First-principles data

* rock-salt tin monophosphide (Fm-3m), uniaxial strain ε = -4.5% along [001]: r2SCAN (remark: without LO-TO splitting) ω_max(Γ) 251 cm^-1
* Fe4Co3Ni (Cmmm), -0.5% (001) biaxial strain: WC total magnetic moment per atom 2.1 μB/atom
* periclase (magnesium oxide), -0.8% (111) biaxial strain: PBE static dielectric constant ε_0 10; vs measured: unstrained MgO (cubic, Fm-3m): static permittivity 9.65 (298 K)
* zirconium titanate (Cm), +1% (001) biaxial strain: LDA m_h* (harmonic average over directions) 1.551 m_e
* Al2AsSb (P3m1): SevenNet-l3i5 (machine-learned potential) elastic modulus C44 20.44 GPa, VRH Poisson's ratio 0.313, hardness (Vickers, empirical estimate) 3.502 GPa, longitudinal wave speed c_L in a polycrystal 4.697 km s⁻¹, polycrystalline transverse sound velocity 2.451 km s⁻¹, elastic Debye temperature θ_D 272.3 K
* In2Ga2P3Sb (Cmm2), Imm2 order: PBEsol formation energy from the elements -0.2 eV per atom
* TaWTe4 (P-6m2): r²SCAN+rVV10 density of states N(E) averaged over approximately E_F ± 0.2 eV 0.481 states/eV per atom
* 1T-palladium ditelluride, +2% (0001) biaxial strain: PBE lattice parameter a 4.171 Å, c lattice constant 5.090 Å, mass density 7.832 g/cm³, average nearest-neighbour interatomic distance 2.748 Å, minimum distance from Pd to its nearest neighbors 2.748 Å, longest Pd–neighbour distance in the first coordination sphere 2.748 Å; vs measured: unstrained PdTe2 (CdI2 type, P-3m1): a = 4.036, c = 5.128 Å, density 8.29 g/cm³ (polycrystal)
* ZrW3C4 (R-3m): r2SCAN (remark: without LO-TO splitting) ω_max(Γ) 674 cm^-1
* SnSi7Ge8 (Cm), -1.2% (100) biaxial strain: PBE m_h* (harmonic average over directions) 0.130 m_e, strain energy per atom 3.654 meV atom⁻¹, direction-averaged in-plane stress σ_ip (positive for tension) -2.168 GPa
* GeBiSbTe4 (P2): PBEsol theoretical band-gap energy 0.0 eV; vs measured: GeBiSbTe4 (trigonal, R-3m): band gap 0.2 eV
* SnPb3Br8 (P-6m2): LDA m_h* (harmonic average over directions) 1.532 m_e
* MgCuZn4O6 (P3m1), -1.5% (0001) biaxial strain: PBE total magnetic moment per atom 0.0 μB/atom
* ZrPtGe (F-43m): PBE m_h* (harmonic average over directions) 0.378 m_e
* Co3Cu2 (P3m1), +2% biaxial strain in the (0001) plane: PBE V/N 12 Å3/atom
* Cd2SeSO8 (Amm2): HSE06@PBE theoretical band-gap energy 3.9 eV